Compound & Space group & Method & Remark & E$_f$ [eV/atom] \\
\hline
NiGa$_2$Se$_4$ & I$\bar{4}$2m & LDA & doubtful: it includes the strain energy of another functional's geometry & -0.38 \\